First-principles data

1. rhombohedral LaCuO3(11-20) contact on pyrochlore Gd2Sn2O7(110): r2SCAN+rVV10 with HSE06 band edges (remark: this method failed a lab check: a barrier's change between two metals on one substrate; 4f levels left out) barrier height Φ_Bn 3.44 eV, barrier height Φ_Bp 1.12 eV
2. interface between ScB2 and InAs(100): r2SCAN with HSE06 band edges (remark: this method failed its lab check) barrier height Φ_Bn -0.39 eV, barrier height Φ_Bp 0.63 eV
3. substitutional B on the Si site at the C49-TiSi2(021)/Si(110) interface, 1.19×10¹⁴ per cm²: r²SCAN (remark: an idealized interface; this method failed its lab check) Φ_Bn 0.69 eV, φ_B,p 0.09 eV
4. bcc Mo(110) contact on cubic Ge(110): r2SCAN+rVV10 with HSE06 band edges (remark: this method failed a lab check: a barrier's change between two metals on one substrate) barrier height Φ_Bn 0.56 eV, barrier height Φ_Bp 0.11 eV
5. amorphous Zn0.7Zr0.3O1.3 on GaN: r2SCAN with hybrid band edges (remark: a learned potential made the glass; this method failed a lab check: barrier for electrons) conduction band offset (barrier for electrons) 0.381 eV
6. interface between Ni5Ga3 and Si(100): r2SCAN with HSE06 band edges (remark: this method failed its lab check) barrier height Φ_Bn 0.48 eV, barrier height Φ_Bp 0.64 eV
7. Nb(110) on an Al2O3(01−12) (corundum type) substrate: r2SCAN+rVV10 with HSE06 band edges barrier height Φ_Bn 3.57 eV
8. P-6m2 WN(0001) on R-3m Ba3As2O8(0001): r2SCAN+rVV10 with HSE06 band edges (remark: this method failed a lab check: a barrier's change between two metals on one substrate) barrier height Φ_Bn 0.25 eV, barrier height Φ_Bp 6.02 eV
9. RuAl(110) on ZnTiO3(0001) (ilmenite structure): r2SCAN+rVV10 with HSE06 band edges barrier height Φ_Bn 1.72 eV
10. NbCo2 on α-Ga2O3(0001): r2SCAN with HSE06 band edges (remark: this method failed its lab check) barrier height Φ_Bn 0.82 eV, barrier height Φ_Bp 3.80 eV
11. interface between Y and InAlAs2(001): r2SCAN with HSE06 band edges (remark: this method failed a lab check: a barrier's change between two contacts on one III–V crystal; this method failed a lab check: a barrier's change between two nitrides or other such compounds on Si or Ge) barrier height Φ_Bn 0.35 eV, barrier height Φ_Bp 1.01 eV
12. interface between MoNi3 and H-terminated diamond(111): r2SCAN with HSE06 band edges (remark: this method failed its lab check) barrier height Φ_Bn 4.65 eV, barrier height Φ_Bp 0.65 eV